r2SCAN+rVV10//rev-vdW-DF2 predicts that Al(CH$_{3}$CH(CH$_{2}$)CH$_{3}$)2(CH$_{2}$CHCH$_{2}$)* → Al(CH$_{3}$CH(CH$_{2}$)CH$_{3}$)2* + CH$_{2}$CHCH$_{2}$* on Al-terminated NiAl(100) (remark: this method puts whole depositions too far uphill) has a reaction energy for separately adsorbed reactants and products of -0.48 eV. RPBE//rev-vdW-DF2 gives AlH$_{2}$(N(CH$_{3}$)$_{2}$)* → AlH(N(CH$_{3}$)$_{2}$)* + H* on Al-terminated Ni$_{2}$Al$_{3}$(10$\bar{1}$1) (remark: this method puts whole depositions too far uphill) a reaction energy for separately adsorbed reactants and products of 0.08 eV. RPBE on rescaled r2SCAN geometries gives a substrate-free layer, 1.22 nm thick, parallel to the (100) plane of PtAl [P2$_{1}$3] (10 atomic layers, Al/Pt termination on both surfaces, each cut 0.92 Å above the next Al/Pt layer, ordered N adlayer on the top surface at 4.2 atoms/nm², T = 300 K, transport along the higher-conductance in-plane <100> direction) (remark: not checked against measurements) a width-normalized ballistic conductance at ΔE$_{F}$ = -0.2 eV of 4.07 G₀/nm, a width-normalized ballistic conductance at ΔE$_{F}$ = -0.1 eV of 3.59 G₀/nm, a width-normalized ballistic conductance at ΔE$_{F}$ = +0.1 eV of 4.54 G₀/nm and a width-normalized ballistic conductance at ΔE$_{F}$ = +0.2 eV of 5.27 G₀/nm. HSE06 on r2SCAN geometries gives a Zn atom (bonded to 4 O; to 5 O without the defect; 3.22 Å from the defect) at an O vacancy (charge 0; the missing O was bonded to 1 Ga and 3 Zn; nearest metals Zn at 1.4 Å, Zn at 1.8 Å, Zn at 1.8 Å, Ga at 3.2 Å and Zn at 3.2 Å) in amorphous Ga-Zn-O with Ga:Zn = 1:2 (remark: such values missed their lab check; a learned potential made the glass; includes a lasting rearrangement of the glass) an electric quadrupole interaction constant C_Q(⁶⁷Zn) of 38.0 MHz. hybrid DFT (HSE06) gives La on Hf's site next to W on Hf's site in HfZrO4 [Pc] (polar orthorhombic phase, Hf and Zr in alternate (001) planes, charge -2, spin 3/2, about C1 symmetry, nucleus: O with 1 Hf at 2.01 Å and 2 Zr at 2.02 to 2.15 Å, 2.91 Å from the atom with the most spin) a p contribution to the site's PAW-sphere spin magnetisation of 0.007 electrons. PBE0-D3(BJ)/SMD//B3LYP-D4 gives aqueous H$_{2}$O$_{2}$ oxidation of Si–H in Si(SiH$_{3}$)(OH)$_{2}$-H with HF present, a cluster model of Si (extra explicit H2O: 3, etchant: 1 M and preassociated, oxidation: multistep) (remark: this method missed its lab check; the change with temperature is unreliable) a log10(k$_{Eyring}$/s⁻¹) per bond at 80 °C with 1 mol/L pre-associated etchant of -1.8. r2SCAN+rVV10 gives initially bare diamond(100), with symmetric dimers (2×1), after adsorbing 4.0 HCl per nm² (1.01 nm² cell) (remark: r2SCAN+rVV10's magnetism here may be an artefact) a mean Bader charge of added Cl bonded to 1 C of -0.26 e and a d_Cl-C (avg.), added Cl bound to 1 C of 1.788 Å. r2SCAN+rVV10 gives the reaction O-Si(SiCl3)Cl2* + tBuOH → O-Si(SiCl3)Cl(OtBu)* + HCl (co-reactant's ligand exchange; following O-H* + Si2Cl6 → O-Si(SiCl3)Cl2* + HCl; the grafted Si is bonded to one O of the surface; SiCl3 = trichlorosilyl) on low-cristobalite SiO$_{2}$(101) carrying 4.9 single (Q³) SiOH groups per 100 Å² (lateral cell size 1.63 nm²) a new Si-O bond length in the product of 1.63 Å and a new H-O bond length in the product of 0.98 Å.